DFT results

According to WC, ordered Mg0.5Cd0.25Zn0.25S in Pm, no. 6 has a calculated band gap of 2.21 eV.